{"compound": "reaction AlH3(N(CH3)3)* → AlH3* + N(CH3)3* on Al/Sc-terminated Al3Sc(111) precovered with 2.5 acac per nm²", "system": "2.03 nm² cell, acac: acetylacetonate", "method": "harmonic transition-state theory on r2SCAN+rVV10//rev-vdW-DF2", "remark": "the same calculation in rev-vdW-DF2 missed its lab check on clean surfaces' barriers; it may split as it lands; the barrier may be too high, as the path starts above the reactants' lowest state; may be too fast, as any rise to the separated fragments isn't counted", "log10(kf/s⁻¹) at 200 °C": -1.7, "log10(kf/s⁻¹) at 300 °C": 0.8, "log10(kf/s⁻¹) at 400 °C": 2.6}